Relaxed structures from a DFT study of these cases:
- W on Ga's site with added H near the interface of amorphous Al2O3 on β-Ga2O3(-201)
- W on Ga's site near the interface of amorphous Al2O3 on β-Ga2O3(-201)

They can include metastable forms and reference structures, such as a clean host or a free molecule. Learned potentials proposed many of the starting structures, and made any amorphous part.

A periodic cell (Al48Ga59HO162W, charge +2, net moment 2 μB), relaxed in r2SCAN:
271
Lattice="10.5862 0 0 0.3246 10.5813 0 0 0 25.3893" pbc="T T T"
Al 0.457 9.944 0.019
Ga 5.969 8.684 0.124
Ga 3.677 6.663 0.205
Ga 9.875 2.267 0.337
Ga 7.823 0.147 0.412
Ga 1.684 4.244 0.431
O 3.369 4.866 0.833
O 5.441 6.95 0.798
O 0.976 2.688 1.097
O 0.389 5.524 1.078
O 7.593 9.088 1.056
O 4.761 9.953 1.108
O 9.585 0.477 1.182
O 3.877 1.917 1.237
O 6.201 4.021 1.163
O 8.381 6.14 1.164
O 6.647 1.431 1.274
O 2.612 7.69 1.288
O 10.48 8.498 1.311
O 1.845 10.437 1.311
O 8.814 3.385 1.42
Ga 6.453 5.886 2.014
Ga 4.336 3.763 2.076
Ga 3.21 9.281 2.146
Ga 2.075 1.606 2.216
Ga 1.032 7.186 2.222
Ga 8.686 8.027 2.18
Ga 5.071 0.791 2.402
Ga 7.265 2.897 2.471
Ga 9.38 4.949 2.464
Ga 10.835 10.117 2.615
O 4.938 5.307 3.137
O 2.766 3.207 3.175
O 7.119 7.36 3.172
O 3.315 0.389 3.292
O 5.501 2.519 3.339
O 9.889 6.72 3.259
O 7.665 4.637 3.355
O 2.055 6.048 3.442
O 4.27 8.206 3.438
O 1.484 8.836 3.396
O 0.631 1.073 3.498
O 9.262 9.445 3.472
O 6.436 10.269 3.539
O 8.309 1.777 3.619
O 10.509 3.947 3.587
Ga 3.776 6.502 3.924
Ga 1.655 4.363 4.047
Ga 5.979 8.541 3.999
Ga 7.789 0.103 4.141
Ga 10.004 2.269 4.12
Ga 3.178 0.532 5.128
Ga 9.748 6.896 5.113
Ga 5.375 2.635 5.181
Ga 7.562 4.768 5.187
Ga 1.366 8.97 5.214
O 4.859 0.967 5.77
O 7.052 3.1 5.782
O 9.25 5.235 5.753
O 0.828 7.311 5.771
O 3.034 9.463 5.778
O 4.227 3.842 5.933
O 1.491 4.511 5.929
O 6.413 5.965 5.933
O 3.659 6.622 5.864
O 8.596 8.064 5.949
O 5.834 8.723 5.913
O 7.665 0.265 5.996
O 2.061 1.729 5.962
O 9.862 2.406 5.982
O 10.788 10.167 5.996
Ga 0.483 1.166 6.94
Ga 2.675 3.27 6.934
Ga 4.863 5.374 6.896
Ga 1.896 6.247 6.934
Ga 7.056 7.487 6.929
Ga 4.087 8.346 6.887
Ga 8.095 2.028 6.992
Ga 10.291 4.16 6.963
Ga 9.206 9.606 6.958
Ga 6.231 10.478 6.981
O 9.302 0.787 7.989
O 6.539 1.436 8.026
O 0.922 2.928 7.977
O 8.749 3.559 8.021
O 3.119 5.045 7.964
O 0.361 5.67 8.025
O 5.289 7.112 7.951
O 2.532 7.798 7.99
O 7.422 9.234 7.996
O 4.657 9.862 8.064
O 1.506 0.128 8.217
O 3.718 2.251 8.223
O 5.883 4.353 8.247
O 8.062 6.432 8.24
O 10.215 8.544 8.229
Ga 3.203 0.586 8.725
Ga 1.329 9.013 8.651
Ga 5.418 2.659 8.791
Ga 7.6 4.741 8.796
Ga 9.766 6.85 8.783
H 3.989 8.907 9.609
Ga 9.182 0.944 9.828
Ga 0.771 3.078 9.817
Ga 3.015 5.111 9.798
Ga 5.377 7.081 9.773
Ga 7.339 9.401 9.844
O 0.293 1.393 10.384
O 2.476 3.479 10.408
O 6.925 7.704 10.45
O 9.03 9.844 10.408
O 4.652 5.593 10.491
O 4.141 8.438 10.458
O 5.868 0.026 10.63
O 3.114 0.607 10.62
O 8.033 2.142 10.615
O 10.197 4.249 10.623
O 1.272 9.104 10.57
O 5.288 2.785 10.668
O 7.471 4.908 10.676
O 1.841 6.296 10.669
O 9.705 7.01 10.669
Ga 1.341 0.371 11.595
Ga 10.03 8.771 11.645
Ga 6.518 1.562 11.657
Ga 3.537 2.458 11.667
Ga 8.664 3.65 11.664
Ga 5.724 4.519 11.736
Ga 0.201 5.721 11.711
Ga 7.918 6.632 11.734
W 2.422 7.859 11.661
Ga 4.71 10.13 11.737
O 2 1.833 12.631
O 10.741 10.289 12.592
O 4.737 1.208 12.737
O 6.943 3.302 12.748
O 4.137 3.978 12.68
O 6.344 6.073 12.701
O 8.541 8.185 12.684
O 2.939 9.608 12.653
O 7.547 0.449 12.823
O 9.735 2.574 12.816
O 1.322 4.69 12.842
O 9.125 5.422 12.783
O 0.7 7.532 12.787
O 5.698 8.901 12.797
O 3.515 6.841 12.962
Ga 9.245 0.898 13.365
Ga 0.825 3.015 13.412
Ga 7.378 9.37 13.438
Ga 2.976 5.127 13.513
Ga 5.231 7.271 13.514
Al 2.799 9.764 14.464
Al 4.674 1.236 14.565
Al 6.897 3.4 14.567
Al 9.137 5.512 14.626
Al 0.563 7.656 14.65
O 4.465 10.162 14.909
O 6.308 1.774 14.99
O 1.304 0.294 15.114
O 8.562 3.886 15.064
O 0.196 5.981 15.105
O 9.092 0.989 15.185
O 0.749 2.958 15.229
O 5.674 4.558 15.217
O 2.174 8.258 15.155
O 2.895 5.084 15.3
O 8.005 6.697 15.312
O 5.331 7.388 15.334
O 7.257 9.505 15.262
O 3.526 2.34 15.361
O 9.981 8.775 15.4
Al 1.851 1.743 16.03
Al 6.441 6.094 15.969
Al 7.302 0.703 16.136
Al 4.074 3.913 16.135
Al 9.641 2.761 16.231
Al 5.563 9.075 16.189
Al 10.485 10.375 16.2
Al 1.357 5.163 16.477
Al 8.459 8.309 16.456
O 5.629 0.16 17.041
O 7.967 2.289 17.042
Al 2.341 8.331 16.995
O 0.113 1.403 17.119
O 10.472 4.195 17.196
O 3.951 9.076 17.247
O 8.719 10.218 17.24
O 1.489 6.803 17.329
O 6.743 8.088 17.343
O 2.647 4.176 17.443
O 6.951 5.249 17.412
O 1.045 9.498 17.436
O 2.605 1.056 17.551
O 5.097 3.527 17.674
O 9.31 7.194 17.706
Al 4.092 0.163 17.934
Al 6.982 3.406 18.114
Al 1.075 0.457 18.303
Al 8.232 5.933 18.392
Al 3.811 4.114 18.745
Al 0.327 7.411 18.709
Al 7.793 0.524 18.854
Al 10.222 4.091 18.937
O 8.471 4.238 19.002
Al 6.622 8.257 19.132
O 6.628 1.903 19.163
O 10.7 5.74 19.559
O 2.103 7.905 19.597
O 4.375 0.442 19.674
O 4.173 5.565 19.663
O 7.486 6.798 19.732
O 4.916 8.34 19.711
O 7.545 9.62 19.714
O 9.157 0.682 19.892
O 0.48 2.854 19.851
O 10.301 8.582 19.923
O 1.176 0.164 19.963
O 3.491 2.928 20.007
Al 3.602 7.176 20.124
Al 5.22 2.062 20.288
Al 1.945 3.058 20.829
Al 4.412 9.711 20.805
Al 10.536 1.266 20.917
Al 1.232 9.099 20.855
Al 9.061 9.592 20.883
O 5.818 3.718 20.961
Al 5.032 5.297 21.342
Al 0.328 5.813 21.313
Al 7.988 6.488 21.411
O 1.665 4.651 21.67
O 9.245 5.233 21.844
O 4.085 6.859 21.806
O 2.913 9.414 21.768
O 8.647 8.027 21.932
O 10.602 10.231 21.928
O 5.402 1.472 21.982
O 1.57 1.813 21.96
O 0.913 7.322 21.995
O 6.406 6.236 22.084
O 5.543 9.312 22.092
O 9.497 2.206 22.239
O 8.144 10.545 22.319
Al 6.161 0.064 22.752
Al 5.61 3.135 22.763
O 4.29 4.402 22.763
Al 5.482 7.637 22.833
Al 8.893 3.731 22.9
Al 9.256 0.646 23.217
Al 2.651 4.754 23.171
O 7.194 3.707 23.491
Al 3.101 9.404 23.56
Al 1.737 1.714 23.683
Al 0.978 7.369 23.73
Al 8.624 8.289 23.68
O 6.917 7.959 24.002
O 3.054 0.525 24.104
O 2.062 3.401 24.155
O 2.187 6.124 24.22
O 9.866 7.04 24.24
O 4.264 8.15 24.197
O 1.522 8.949 24.266
O 0.234 1.028 24.365
O 5.27 2.422 24.411
O 9.753 4.137 24.421
O 9.404 9.729 24.411
O 6.202 10.498 24.511
O 8.253 1.676 24.682
Al 4.487 0.977 25.137
Al 6.819 2.888 25.14
Al 9.576 5.659 25.293

A periodic cell (Al48Ga59HO162W, charge +2, net moment 2 μB), relaxed in r2SCAN:
271
Lattice="10.5862 0 0 0.3246 10.5813 0 0 0 25.3893" pbc="T T T"
Al 0.459 9.945 0.017
Ga 5.973 8.686 0.121
Ga 3.681 6.667 0.196
Ga 9.883 2.267 0.335
Ga 7.829 0.146 0.411
Ga 1.691 4.246 0.429
O 3.376 4.868 0.831
O 5.445 6.952 0.796
O 0.985 2.69 1.1
O 0.391 5.523 1.074
O 7.598 9.087 1.055
O 4.766 9.96 1.102
O 9.591 0.478 1.184
O 3.886 1.921 1.238
O 6.213 4.023 1.16
O 8.384 6.136 1.162
O 6.656 1.432 1.276
O 2.62 7.69 1.287
O 10.486 8.497 1.306
O 1.851 10.439 1.309
O 8.83 3.383 1.429
Ga 6.464 5.887 2.004
Ga 4.346 3.765 2.07
Ga 3.216 9.288 2.138
Ga 2.087 1.61 2.218
Ga 1.034 7.187 2.213
Ga 8.693 8.025 2.175
Ga 5.08 0.794 2.401
Ga 7.278 2.898 2.468
Ga 9.393 4.947 2.464
Ga 10.848 10.116 2.614
O 4.948 5.311 3.133
O 2.783 3.209 3.181
O 7.13 7.354 3.169
O 3.326 0.394 3.29
O 5.517 2.529 3.336
O 9.894 6.718 3.253
O 7.678 4.634 3.362
O 2.054 6.043 3.425
O 4.285 8.218 3.416
O 1.495 8.835 3.393
O 0.643 1.072 3.497
O 9.274 9.441 3.467
O 6.451 10.268 3.528
O 8.316 1.785 3.633
O 10.521 3.946 3.591
Ga 3.771 6.519 3.875
Ga 1.668 4.361 4.05
Ga 5.993 8.54 3.991
Ga 7.804 0.101 4.13
Ga 10.02 2.267 4.12
Ga 3.201 0.534 5.13
Ga 9.758 6.895 5.106
Ga 5.403 2.639 5.176
Ga 7.59 4.762 5.192
Ga 1.386 8.97 5.215
O 4.893 0.97 5.74
O 7.062 3.114 5.822
O 9.275 5.229 5.753
O 3.653 6.637 5.819
O 0.84 7.307 5.754
O 3.058 9.46 5.766
O 1.518 4.503 5.931
O 5.864 8.704 5.894
O 7.696 0.261 5.985
O 2.086 1.728 5.971
O 9.889 2.4 5.985
O 4.267 3.832 5.971
O 6.438 5.938 5.978
O 8.614 8.053 5.957
O 10.808 10.171 5.991
Ga 4.813 5.444 6.806
Ga 1.897 6.251 6.923
Ga 4.105 8.375 6.913
Ga 6.266 10.466 6.94
Ga 0.518 1.148 6.961
Ga 8.143 2.009 6.971
Ga 2.702 3.251 6.965
Ga 10.328 4.151 6.953
Ga 7.071 7.489 6.952
Ga 9.24 9.594 6.964
O 5.281 7.112 7.949
O 9.331 0.784 7.994
O 6.591 1.426 8.005
O 0.943 2.921 7.985
O 8.771 3.548 8.013
O 3.143 5.039 7.954
O 0.383 5.662 8.028
O 2.546 7.778 7.97
O 7.461 9.228 7.981
O 4.734 9.885 7.996
O 1.547 0.098 8.222
O 3.747 2.198 8.237
O 8.101 6.42 8.237
O 10.265 8.542 8.226
O 5.879 4.358 8.398
Ga 1.382 8.991 8.702
Ga 3.248 0.503 8.76
Ga 5.439 2.525 8.837
Ga 7.72 4.744 8.849
Ga 9.801 6.863 8.784
H 5.401 4.851 9.169
Ga 9.18 0.948 9.839
Ga 0.771 3.075 9.832
Ga 2.968 5.138 9.796
Ga 5.202 7.309 9.798
Ga 7.345 9.404 9.832
O 4.726 5.558 10.299
O 0.292 1.392 10.394
O 2.478 3.491 10.398
O 6.876 7.716 10.407
O 9.03 9.845 10.405
O 5.869 0.048 10.59
O 3.11 0.648 10.633
O 8.024 2.149 10.624
O 10.187 4.258 10.62
O 4.06 8.482 10.607
O 1.242 9.11 10.598
O 5.296 2.794 10.673
O 7.474 4.908 10.688
O 1.837 6.318 10.671
O 9.684 7.011 10.662
Ga 1.336 0.368 11.618
Ga 4.688 10.053 11.643
Ga 6.501 1.55 11.683
Ga 3.53 2.438 11.661
Ga 8.662 3.656 11.692
Ga 0.185 5.744 11.727
Ga 7.886 6.659 11.701
W 2.427 7.881 11.696
Ga 10.028 8.775 11.655
Ga 5.721 4.53 11.76
O 1.99 1.848 12.64
O 4.117 4.006 12.636
O 10.724 10.298 12.607
O 4.735 1.197 12.717
O 6.314 6.096 12.671
O 8.514 8.193 12.665
O 2.893 9.633 12.68
O 7.546 0.454 12.831
O 9.73 2.58 12.829
O 6.93 3.311 12.761
O 1.308 4.697 12.843
O 9.1 5.425 12.78
O 0.645 7.524 12.802
O 5.698 8.932 12.824
O 3.512 6.833 12.971
Ga 9.24 0.905 13.379
Ga 0.82 3.025 13.424
Ga 7.374 9.379 13.45
Ga 2.962 5.131 13.516
Ga 5.221 7.3 13.509
Al 4.661 1.228 14.54
Al 2.779 9.772 14.479
Al 6.888 3.394 14.582
Al 9.122 5.514 14.622
Al 0.541 7.656 14.654
O 4.447 10.165 14.927
O 6.292 1.768 14.992
O 1.283 0.3 15.131
O 8.552 3.888 15.068
O 10.765 5.978 15.114
O 9.081 0.997 15.197
O 0.742 2.967 15.241
O 5.662 4.557 15.215
O 2.154 8.259 15.161
O 2.883 5.077 15.302
O 7.99 6.699 15.309
O 5.32 7.391 15.334
O 7.252 9.508 15.274
O 3.518 2.338 15.351
O 9.965 8.78 15.408
Al 1.845 1.75 16.036
Al 6.428 6.096 15.967
Al 7.286 0.703 16.145
Al 4.064 3.908 16.133
Al 9.628 2.761 16.238
Al 5.55 9.077 16.192
Al 10.475 10.38 16.207
Al 1.341 5.158 16.478
Al 8.446 8.313 16.458
O 7.95 2.295 17.042
Al 2.329 8.328 16.998
O 5.623 0.154 17.055
O 0.1 1.407 17.131
O 10.456 4.196 17.203
O 1.478 6.798 17.334
O 6.732 8.086 17.347
O 3.938 9.073 17.256
O 8.708 10.224 17.25
O 2.634 4.167 17.443
O 6.939 5.249 17.41
O 1.034 9.496 17.443
O 2.598 1.059 17.554
O 5.086 3.526 17.674
O 9.298 7.195 17.707
Al 4.081 0.162 17.936
Al 6.969 3.408 18.116
Al 1.067 0.457 18.304
Al 8.219 5.933 18.389
Al 3.799 4.114 18.743
Al 0.315 7.411 18.708
Al 7.782 0.522 18.859
Al 10.208 4.092 18.942
O 8.456 4.24 19.007
Al 6.614 8.257 19.133
O 6.619 1.903 19.167
O 10.689 5.741 19.562
O 2.096 7.905 19.6
O 4.364 0.443 19.677
O 4.164 5.564 19.663
O 7.477 6.797 19.733
O 4.91 8.339 19.715
O 7.536 9.619 19.722
O 9.146 0.68 19.899
O 0.468 2.856 19.857
O 10.294 8.582 19.925
O 1.168 0.166 19.965
O 3.483 2.929 20.009
Al 3.595 7.175 20.124
Al 5.21 2.062 20.288
Al 1.937 3.058 20.829
Al 4.406 9.71 20.805
Al 10.529 1.265 20.917
Al 1.226 9.098 20.855
Al 9.055 9.591 20.883
O 5.811 3.718 20.962
Al 5.026 5.297 21.341
Al 0.323 5.815 21.314
Al 7.983 6.486 21.41
O 1.66 4.652 21.671
O 9.241 5.232 21.847
O 4.08 6.857 21.807
O 2.907 9.414 21.769
O 8.644 8.024 21.931
O 10.598 10.23 21.931
O 5.398 1.472 21.983
O 1.567 1.813 21.961
O 0.909 7.322 21.996
O 6.402 6.234 22.085
O 5.535 9.313 22.095
O 9.494 2.204 22.241
O 8.141 10.541 22.324
Al 6.158 0.064 22.751
Al 5.607 3.135 22.761
O 4.288 4.404 22.765
Al 5.479 7.636 22.831
Al 8.891 3.73 22.899
Al 9.256 0.644 23.216
Al 2.648 4.755 23.168
O 7.192 3.705 23.489
Al 3.1 9.404 23.558
Al 1.739 1.714 23.682
Al 0.977 7.369 23.731
Al 8.622 8.291 23.678
O 6.916 7.96 24.001
O 3.055 0.525 24.105
O 2.063 3.402 24.154
O 2.185 6.123 24.221
O 9.864 7.04 24.24
O 4.262 8.149 24.197
O 1.523 8.949 24.267
O 0.235 1.029 24.366
O 5.269 2.421 24.411
O 9.752 4.133 24.421
O 9.405 9.729 24.413
O 6.206 10.5 24.511
O 8.257 1.677 24.684
Al 4.488 0.975 25.137
Al 6.82 2.885 25.135
Al 9.577 5.657 25.29

A periodic cell (Al48Ga59HO162W, charge +4), relaxed in HSE06:
271
Lattice="10.5862 0 0 0.3246 10.5813 0 0 0 25.3893" pbc="T T T"
Al 0.477 9.922 0.014
Ga 5.997 8.677 0.124
Ga 3.705 6.648 0.198
Ga 9.904 2.239 0.35
Ga 7.846 0.138 0.416
Ga 1.711 4.226 0.43
O 3.397 4.851 0.793
O 5.472 6.938 0.765
O 7.629 9.071 1.028
O 1.011 2.66 1.07
O 6.236 4.01 1.142
O 0.425 5.509 1.052
O 8.424 6.129 1.141
O 4.788 9.948 1.088
O 9.61 0.46 1.164
O 6.679 1.429 1.246
O 3.911 1.905 1.228
O 2.64 7.681 1.264
O 10.51 8.484 1.289
O 1.868 10.421 1.296
O 8.845 3.373 1.397
Ga 4.368 3.754 2.049
Ga 6.485 5.876 1.982
Ga 3.239 9.27 2.125
Ga 2.107 1.592 2.209
Ga 1.065 7.175 2.198
Ga 8.721 8.013 2.162
Ga 5.098 0.786 2.389
Ga 9.41 4.938 2.44
Ga 7.299 2.893 2.452
Ga 10.871 10.103 2.6
O 2.793 3.205 3.137
O 4.971 5.298 3.092
O 7.151 7.346 3.132
O 9.927 6.705 3.235
O 3.347 0.377 3.274
O 5.543 2.508 3.311
O 7.706 4.623 3.338
O 2.091 6.036 3.415
O 4.307 8.192 3.406
O 1.519 8.822 3.37
O 9.296 9.435 3.444
O 0.655 1.063 3.475
O 6.474 10.255 3.505
O 8.344 1.768 3.596
O 10.541 3.935 3.563
Ga 3.814 6.488 3.886
Ga 1.686 4.354 4.016
Ga 6.017 8.526 3.959
Ga 7.824 0.094 4.108
Ga 10.036 2.261 4.099
Ga 3.242 0.499 5.111
Ga 5.444 2.608 5.149
Ga 9.806 6.866 5.085
Ga 7.627 4.74 5.169
Ga 1.434 8.935 5.184
O 4.924 0.946 5.73
O 9.308 5.212 5.741
O 0.882 7.284 5.744
O 7.114 3.076 5.763
O 3.725 6.58 5.822
O 3.096 9.432 5.756
O 2.121 1.692 5.946
O 4.297 3.795 5.916
O 1.546 4.478 5.902
O 6.487 5.927 5.943
O 8.671 8.024 5.947
O 5.906 8.684 5.871
O 7.731 0.238 5.966
O 9.917 2.381 5.968
O 10.873 10.122 6.01
Ga 4.922 5.344 6.849
Ga 0.546 1.143 6.915
Ga 2.742 3.223 6.893
Ga 10.344 4.137 6.944
Ga 1.96 6.206 6.877
Ga 7.113 7.466 6.904
Ga 4.166 8.321 6.862
Ga 9.266 9.578 6.921
Ga 6.298 10.454 6.927
Ga 8.159 2.01 6.97
O 3.185 4.988 7.901
O 5.324 7.098 7.938
O 2.596 7.748 7.915
O 9.361 0.765 7.968
O 6.612 1.401 7.998
O 0.971 2.911 7.959
O 8.795 3.55 8.018
O 0.425 5.646 8.014
O 7.492 9.205 7.955
O 4.763 9.853 7.987
O 1.576 0.119 8.211
O 3.757 2.206 8.237
O 5.923 4.313 8.231
O 8.109 6.427 8.248
O 10.28 8.535 8.231
Ga 1.422 8.986 8.507
Ga 3.296 0.5 8.706
Ga 5.476 2.608 8.737
Ga 9.823 6.835 8.728
Ga 7.627 4.739 8.764
Ga 3.204 4.971 9.703
Ga 9.233 0.898 9.792
Ga 0.81 3.063 9.782
Ga 5.279 7.187 9.757
Ga 7.373 9.362 9.782
O 0.324 1.385 10.385
O 2.502 3.467 10.421
O 4.759 5.565 10.435
O 6.887 7.703 10.44
O 9.061 9.8 10.38
O 2.159 6.367 10.518
O 1.463 9.071 10.474
O 3.15 0.575 10.618
O 8.08 2.069 10.622
O 5.334 2.733 10.636
O 9.744 6.989 10.648
O 6.236 10.55 10.606
O 10.239 4.213 10.658
O 7.527 4.88 10.677
O 4.072 8.343 10.684
W 2.414 7.825 11.532
Ga 1.375 0.354 11.567
Ga 6.54 1.496 11.627
Ga 3.591 2.381 11.618
Ga 8.673 3.576 11.628
Ga 4.73 10.034 11.634
Ga 5.769 4.481 11.68
Ga 10.683 5.702 11.747
Ga 7.861 6.616 11.702
Ga 9.963 8.746 11.656
O 0.855 7.513 12.478
O 10.744 10.25 12.527
O 2.028 1.81 12.62
O 4.169 3.939 12.614
O 2.84 9.516 12.649
O 4.738 1.125 12.701
O 6.966 3.27 12.717
O 6.319 6.051 12.707
O 8.52 8.15 12.691
O 7.583 0.415 12.822
O 1.318 4.731 12.793
O 9.114 5.459 12.811
O 5.697 8.915 12.837
O 9.757 2.561 12.855
O 3.47 6.868 12.92
Ga 0.865 3.021 13.329
Ga 9.278 0.864 13.367
Ga 3.016 5.093 13.398
Ga 5.222 7.281 13.481
Ga 7.376 9.365 13.451
Al 2.708 9.724 14.44
Al 4.64 1.161 14.517
Al 6.877 3.361 14.522
Al 9.093 5.552 14.625
O 6.264 1.739 14.924
O 4.371 10.1 14.915
O 8.529 3.908 15.037
O 1.251 0.266 15.104
H 2.795 7.418 15.092
O 2.139 8.131 15.091
O 9.065 1.004 15.189
O 0.898 3.066 15.194
O 5.645 4.512 15.182
O 2.888 5.038 15.193
O 10.752 5.902 15.238
O 3.521 2.282 15.332
O 7.928 6.701 15.328
O 5.235 7.371 15.335
O 7.216 9.496 15.285
O 9.928 8.774 15.671
Al 0.554 7.526 15.786
Al 6.357 6.051 15.919
Al 1.851 1.687 15.989
Al 4.069 3.865 16.078
Al 7.179 0.729 16.16
Al 9.463 2.752 16.231
Al 1.267 4.631 16.169
Al 5.439 9.102 16.233
Al 10.374 10.451 16.345
Al 8.279 8.348 16.461
O 5.523 0.225 16.982
O 7.819 2.346 16.961
O 10.608 1.529 17.069
O 10.381 4.117 17.163
O 8.615 10.324 17.29
O 2.601 4.195 17.361
O 6.781 5.261 17.418
O 1.233 7.23 17.395
O 6.648 8.167 17.382
O 3.876 9.2 17.372
O 2.535 1.21 17.593
O 5.017 3.489 17.649
O 1.01 9.793 17.56
O 9.118 7.144 17.695
Al 4.036 0.309 17.949
Al 2.286 8.627 17.878
Al 6.873 3.391 18.093
Al 0.953 0.796 18.423
Al 8.05 5.887 18.402
Al 3.746 4.135 18.707
Al 10.564 7.338 18.731
Al 7.785 0.538 18.92
Al 10.162 4.066 18.905
O 8.401 4.22 18.945
O 6.604 1.896 19.152
Al 6.626 8.293 19.176
O 10.649 5.717 19.547
O 4.14 5.575 19.646
O 2.308 8.086 19.576
O 4.358 0.479 19.684
O 0.515 2.801 19.73
O 7.459 6.807 19.76
O 4.958 8.367 19.758
O 7.586 9.623 19.752
O 9.214 0.705 19.86
O 10.336 8.579 19.921
O 1.205 0.2 19.999
O 3.464 2.953 19.977
Al 3.697 7.191 20.181
Al 5.202 2.083 20.3
Al 1.931 3.056 20.814
Al 4.419 9.749 20.83
O 5.814 3.715 20.939
Al 1.257 9.147 20.894
Al 9.07 9.589 20.932
Al 10.54 1.25 20.986
Al 0.309 5.805 21.322
Al 5.03 5.272 21.358
Al 7.976 6.481 21.444
O 1.638 4.64 21.641
O 9.235 5.219 21.822
O 4.104 6.835 21.833
O 2.928 9.427 21.791
O 0.953 7.323 21.936
O 8.671 8.016 21.93
O 10.602 10.211 21.926
O 5.412 1.466 21.97
O 1.543 1.837 21.962
O 6.401 6.218 22.099
O 5.556 9.318 22.096
O 9.496 2.198 22.228
O 8.161 10.556 22.307
O 4.27 4.359 22.731
Al 6.177 0.065 22.76
Al 5.612 3.117 22.771
Al 8.892 3.717 22.911
Al 5.501 7.642 22.851
Al 2.641 4.741 23.154
Al 9.248 0.656 23.256
O 7.196 3.684 23.476
Al 3.128 9.408 23.585
Al 1.746 1.713 23.691
Al 1.013 7.367 23.693
Al 8.649 8.275 23.692
O 6.942 7.959 23.985
O 3.07 0.533 24.096
O 2.056 3.402 24.138
O 2.21 6.127 24.173
O 9.903 7.026 24.199
O 4.286 8.15 24.19
O 1.538 8.944 24.24
O 0.244 1.015 24.348
O 5.288 2.405 24.403
O 9.764 4.144 24.393
O 9.422 9.719 24.397
O 6.224 10.491 24.504
O 8.281 1.662 24.663
Al 4.51 0.962 25.139
Al 6.836 2.866 25.138
Al 9.616 5.654 25.274
